Computed values

compound, symmetry, system, theory, remark, result
Si-N cleavage reaction in the SiN_x wet etch by aqueous H3PO4 (model cluster Si(NH2)2(OH)-NHSiH3), -, "1 further explicit water, etchant at 1 mol/L, an alternative to the lowest path found, associative path", ωB97M-V/SMD//B3LYP-D4, this method missed its lab check; the vibrations don't confirm a saddle; ωB97M-V's Si-N barriers are far below those from measured etch rates, "effective activation Gibbs energy at 25 °C (maximum rise above the lowest preceding minimum, reactants included) 40.8 kJ mol⁻¹"
"α-quartz SiO2(0001), bare and closed by Si–O–Si bridges", -, "one impact of a neutral 25 eV H atom, incident along the normal, aimed at a point 0.1 Å from the highest Si atom, on a line that passes 1.57 Å from O at the top and 1.51 Å from O 0.1 Å below the top, slab at 0 K, depths below the host's highest atom, negative above it", r2SCAN molecular dynamics, "the pseudopotentials make the closest collision's repulsion too low; one trajectory, not a mean", slab KE at t = 5.8 fs 2.52 eV; slab KE at t = 6.8 fs 2.33 eV; slab KE at t = 7.7 fs 2.06 eV; slab KE at t = 8.7 fs 1.75 eV; slab KE at t = 50.2 fs 1.40 eV
reactant complex of the gas-phase ligand exchange TaH3Cp2 + Zn(C2H5)2 → TaH2(C2H5)Cp2 + ZnH(C2H5), -, singlet, ωB97X-D3(BJ), -, entropy change from the isolated reactants at 298 K and 1 bar -191.3 J/(mol K); internuclear distance R(Ta–Zn) of the additional bond between the two reactant fragments 3.09 Å; MBO of the extra Ta–Zn bond between the two reactants 0.23; internuclear distance R(H–Zn) of the additional bond between the two reactant fragments 1.94 Å; MBO of the extra H–Zn bond between the two reactants 0.22; sum of Hirshfeld charges on the atoms of the first reactant 0.28 e
non-crystalline Ga-Zn oxide of metal composition Ga:Zn = 5:1, -, "Ga atom (bonded to 4 O; 2.99 Å from the defect) at interstitial H (charge +1; as a hydroxyl; nearest metals Ga at 2.4 Å, Zn at 2.5 Å, Ga at 3.0 Å, Ga at 3.1 Å and Ga at 3.2 Å)", LAK on r2SCAN geometries, such values missed their lab check; a learned potential made the glass, ⁷¹Ga quadrupole coupling constant (C_Q) 21.7 MHz
Ir_Ru in Ru(10-11) (site depth 0.3 Å), -, -, r2SCAN+rVV10 on rescaled rev-vdW-DF2 geometries, the same calculation in rev-vdW-DF2 missed its lab check on pure metals, "E_sub (Ir replacing Ru, solid Ir and Ru as references) -0.44 eV; energy of the impurity at this site relative to the same kind of site 4.4 Å deep (negative means more stable here) -0.20 eV"
gaseous TaOBr, -, name: bromooxotantalum, G0W0@ωB97X-D3(BJ)//ωB97X-D3(BJ), not checked against measurements; a ground state's spin is unsure, "E_B of occupied level 1 (numbered from the HOMO, degenerate levels grouped) 8.1 eV; E_B of occupied level 2 (numbered from the HOMO, degenerate levels grouped) 8.5 eV; E_B of occupied level 3 (numbered from the HOMO, degenerate levels grouped) 11.0 eV; E_B of occupied level 4 (numbered from the HOMO, degenerate levels grouped) 11.2 eV; E_B of occupied level 5 (numbered from the HOMO, degenerate levels grouped) 11.5 eV; E_B of occupied level 6 (numbered from the HOMO, degenerate levels grouped) 12.1 eV"
ZrF4 (amorphous), -, "ligand transfer F* + AlCl(CH3)2 → Cl* + AlF(CH3)2, which hands Cl to a top Zr atom (originally bonded to 6 F), 1.39 nm² cell", r2SCAN+rVV10, not checked against measurements; one site of one small amorphous model, energy of the lowest-energy bound state located relative to the separated reactants -1.90 eV; energy of the separated products relative to the most strongly bound state found 1.94 eV
Nb on Hf's site in a stack of monoclinic HfO2(010) between Mo(110) electrodes, -, "2.4 Å from the electrode's outer plane at interface 1, at a site bonded to 1 Mo + 5 O, 9.4×10¹³ per cm²", PBEsol, one site in one model; includes another atom's leaving its site; only its sign was checked against measurements, "change in n-type Schottky barrier height, ΔSBH_n (positive with rising EWF) 0.05 eV"
the aqueous cleavage of the Si-N bond of Si(NH2)3-NH2 (a cluster model of silicon nitride) by H3PO4, -, "2 further explicit waters, etchant at 1 mol/L, associative path", ωB97M-V/C-PCM//B3LYP-D4, this method missed its lab check; ωB97M-V's Si-N barriers are far below those from measured etch rates, "effective activation Gibbs energy at 25 °C (maximum rise above the lowest preceding minimum, reactants included) 42.9 kJ mol⁻¹; per-bond log10 TST rate (rate in s⁻¹) for 1 M etchant at T = 25 °C 5.3"
Al(N(CH3)2)2(acac) adsorbed on Al/Cu-terminated θ-CuAl2(101), -, acac: acetylacetonate, optB88-vdW//rev-vdW-DF2, the same calculation in rev-vdW-DF2 missed its lab check, "E_ads (negative if bound) -2.26 eV; formation energy (reference states: Al(s), CH4(g), H2O(g), NH3(g), H2(g)) 4.06 eV"
"shorted MIM structure of (001)-oriented P4mm PbTiO3 with (110)-oriented, oxygen-terminated IrO2 plates", -, "11 cation planes thick, ending in PbO, rutile IrO2 strained to fit the film, single domain, at the interface that the polarization points away from", r2SCAN+rVV10, not checked against measurements; an electrode reconstructed; an interface reacted, d(outermost film cations–first electrode plane) 1.82 Å; vertical buckling in the electrode's terminating layer at the interface 0.82 Å; net Bader charge on the half of the electrode adjacent to the interface 0.03 e/nm²; average net charge on the film's outermost oxygen atoms from Bader analysis -1.02 e; maximum vertical offset Δz of the film's O from its outermost cations (positive toward the electrode) 1.96 Å
monoclinic HfO2, "P2_1/c, monoclinic", "substitutional C impurity at the O site adjacent to a substitutional W impurity at the Hf site, charge 0, on the O site with 3 Hf at 2.04 to 2.14 Å, atom: W with 1 C at 1.77 Å and 6 O at 2.02 to 2.47 Å, part of the defect", PBEsol ΔSCF on r2SCAN geometries, "such values missed their lab check, which had only other elements", W 4f XPS chemical shift vs. W on the Hf site (q = +2) -2.81 eV
"cerium-doped α-Ga2O3 (R-3c), 6.25% Ga-site substitution, 2.6×10²¹ cm⁻³", -, "periodic array of neutral dopants, at the undoped r2SCAN lattice, no spin-orbit coupling", LAK on r2SCAN geometries, "not checked against measurements; dopant states pin the Fermi level, so the carrier count is an estimate", "theoretical average position of the spin-majority impurity-derived gap band with respect to the valence band top 0.24 eV; theoretical lowest energy of the dopant-induced majority-spin band in the gap, referenced to the top of the valence band 0.06 eV; theoretical top of the majority-spin in-gap impurity band relative to the VBM 0.35 eV; electron occupancy of the in-gap impurity band in the majority-spin channel 100 %; weight of the majority-spin in-gap impurity states on the Ce site 7 %; contribution of the atoms neighboring Ce to the majority-spin in-gap impurity band 46 %"
parallel bilayer of H-WTe2 on GaS in AbbA CaC stacking, -, "sites lettered from the bottom, anions in capitals, strained to a common lattice", rev-vdW-DF2, not checked against measurements, potential step (top vacuum minus bottom vacuum) 49.7 mV; interlayer shear mode frequency in the rigid-layer approximation 16.4 cm^-1; rigid-layer breathing mode frequency 26.5 cm^-1
lone rhenium atom on a free-standing one-layer 1T-SnS2 membrane with one missing S atom in the top face, -, "where it lands from above, in a periodic sheet of 47 atoms", HSE06+rVV10 on r2SCAN+rVV10 geometries, -, ε_HOMO relative to E_vac on the atom's side -6.43 eV; E_LUMO vs. vacuum level on the side with the atom -5.23 eV
alpha-Al2O3, -, "interstitial Fe atom, net spin 1 μB at charge -1 and 2 μB at charge -2", HSE06, one charge is never the lowest (negative U); the spin is unsure; a lower electronic state was found; one vibration describes it poorly; such values missed their lab check, "dimensionless Huang–Rhys coupling constant S for the defect relaxing in charge state -1 from its charge -2 geometry 37; ħΩ (charge -1, -1/-2 configuration coordinate) 41 meV; ħΩ (charge -2, -1/-2 configuration coordinate) 43 meV"
amorphous In-Zn oxide (In:Zn = 1:5), -, "O atom (of a hydroxyl; neighbours Zn at 2.00 Å (which has 5 O), Zn at 2.00 Å (4 O), Zn at 2.02 Å (4 O); H at 1.022 Å; 1.02 Å from the defect) at interstitial H (charge +1; as a hydroxyl; nearest metals Zn at 2.4 Å, Zn at 2.4 Å, Zn at 2.4 Å, Zn at 2.5 Å and Zn at 2.5 Å), 1 eV broadening, energy scale calibrated to ZnO's measured peak", r2SCAN with half a core hole, not checked against measurements; a learned potential made the glass, "σ_peak (O K-edge absorption, 1st of 2 peaks) 1.00 Mb; X-ray absorption cross-section σ at the 2nd of 2 O K-edge peaks 1.70 Mb"
Al(C2H5)2Cl adsorbed on Al/Sc-terminated Al3Sc(111), -, -, optB88-vdW//rev-vdW-DF2, the same calculation in rev-vdW-DF2 missed its lab check on binding energies, "adsorption Gibbs free energy ΔG_ads(T, p) at T = 300 °C and p = 10 Pa, harmonic approximation -0.18 eV; adsorption Gibbs free energy ΔG_ads(T, p) at T = 400 °C and p = 10 Pa, harmonic approximation 0.09 eV"
bixbyite Y2O3, -, "substitutional F impurity at the O site adjacent to a substitutional F impurity at the O site, charge -1, spin 1/2, about C1 symmetry, nucleus: Y with 4 O at 2.19 to 2.34 Å and 1 F at 2.34 Å, with the most spin", r2SCAN on HSE06 geometries, "hardly checked against measurements for such a metal; the orbital term is left out, and may be large; the isotropic part lacks core polarization", isotropic part of the ⁸⁹Y hyperfine tensor -41.6 MHz; Y-89 axial HFCC b (A∥ = a_iso + 2b) -2.56 MHz
diffusion of the Si vacancy along the coincidence interface of tetragonal MoSi2(110) with Ti-terminated TiN(111), -, "matched at 4:9 surface cells, rotated by 0.1°, TiN strained by 0.9% and 0.6%", PBEsol, the same calculation in r2SCAN missed its lab check; an idealized interface, point-defect segregation energy from bulk MoSi2 (negative if exothermic) -0.93 eV
MoN, "Pnma, orthorhombic", "interstitial Br atom, Br takes a site of N and pushes that atom out, under 1 bar of Br2, if no compound forms", RPBE on rescaled r2SCAN geometries, "not checked against measurements; the defect's cell may have distorted, which slightly raises its energy; the small cell strains the interstitial, raising its energy", "log₁₀ c_eq (dissolved Br atoms per host atom, T = 100 °C) -114.1; log₁₀ c_eq (dissolved Br atoms per host atom, T = 400 °C) -65.6; log₁₀ c_eq (dissolved Br atoms per host atom, T = 800 °C) -43.1"
unmodified iridium (111), -, "ordered monolayer of the thiol C11H25NS (R-SH → RS* + ½ H2, R = 11-aminoundecyl), 4.49 molecules per nm², 2 per cell", rev-vdW-DF2, not checked against measurements; a thicker slab probably binds a little more strongly, "average reaction energy per adsorbate (uncoated surface and gas as reference, negative = favourable) -2.72 eV; ΔE_rxn per unit area (vs uncoated surface + gas, negative if exothermic) -12.2 eV/nm²"
gas-phase dissociation GaMe(Me-amd) → Ga(Me-amd) + CH3, -, "Me-amd: N,N'-dimethylacetamidinato", CCSD(T)//ωB97X-D3(BJ), not checked against measurements, D_0 1.29 eV
"CH2CNH* → CH2CN* + H* step on the (001) face of Al/Cu-terminated η2-CuAl, indexed with b < c < a", -, -, harmonic transition-state theory on r2SCAN+rVV10//rev-vdW-DF2, the same calculation in rev-vdW-DF2 missed its lab check on barriers, "log₁₀ of the forward rate constant k_f (s⁻¹) at 200 °C -2.5; log₁₀ of the forward rate constant k_f (s⁻¹) at 300 °C 0.3; log₁₀ of the forward rate constant k_f (s⁻¹) at 400 °C 2.2; log₁₀(k_−1/s⁻¹), reverse step, per site with θ = 1 for each reacting adsorbate, T = 300 °C 1.1; log10 of the reaction probability per incident gas molecule at 300 °C 0.0"